HSE06 with spin–orbit coupling gives Ga0.5In0.5P/Ga0.6875In0.3125P, coherently strained to (001)-oriented GaAs a conduction band step from the first layer to the second layer of 0.0883 eV, a valence band step from the second layer to the first layer of -0.0683 eV, a theoretical E_g(first layer) of 1.94 eV and a theoretical E_g(second layer) of 1.96 eV.
HSE06 with spin–orbit coupling predicts that Mg0.25Zn0.75Se/Ge, coherently strained to (110)-oriented GaAs (remark: this method failed a lab check: barrier for electrons) has a conduction band step from the first layer to the second layer of -0.124 eV.
a dielectric-dependent hybrid with spin–orbit coupling predicts that LaSc0.25Ga0.75O3/AgNbO3, coherently strained to (001)-oriented K0.5Ag0.5TaO3 (remark: this method failed a lab check: barrier for electrons) has a conduction band step from the first layer to the second layer of -3.23 eV.
HSE06 with spin–orbit coupling predicts that In0.125Al0.125Ga0.75As/Ga0.75Al0.25As, coherently strained to (001)-oriented GaAs has a conduction band step from the first layer to the second layer of 0.211 eV, a valence band step from the second layer to the first layer of 0.133 eV, a theoretical E_g(first layer) of 1.28 eV and a theoretical E_g(second layer) of 1.62 eV.
HSE06 with spin–orbit coupling gives Ga0.875Al0.125Sb/Al0.125Ga0.875As0.4375Sb0.5625, coherently strained to (001)-oriented AlAs0.5Sb0.5 a conduction band step from the first layer to the second layer of -0.297 eV, a valence band step from the second layer to the first layer of 0.385 eV, a theoretical E_g(first layer) of 0.752 eV and a theoretical E_g(second layer) of 0.840 eV.
HSE06 with spin–orbit coupling predicts that In0.1875Al0.0625Ga0.75As/AlAs0.75Sb0.25 on GaAs(001) has a conduction band step from the first layer to the second layer of 0.161 eV, a valence band step from the second layer to the first layer of 0.123 eV, a theoretical E_g(first layer) of 1.12 eV and a theoretical E_g(second layer) of 1.41 eV.
a dielectric-dependent hybrid with spin–orbit coupling predicts that β-Ga2O3/β-In0.25Ga1.75O3 on β-Ga2O3(010) has a conduction band step from the first layer to the second layer of -0.237 eV, a theoretical E_g(first layer) of 5.04 eV and a theoretical E_g(second layer) of 4.85 eV.
HSE06 with spin–orbit coupling predicts that Ga0.25Al0.75Sb/InAs, coherently strained to (110)-oriented InAs0.8125P0.1875 has a conduction band step from the first layer to the second layer of -1.24 eV, a valence band step from the second layer to the first layer of 0.381 eV, a theoretical E_g(first layer) of 1.18 eV and a theoretical E_g(second layer) of 0.324 eV.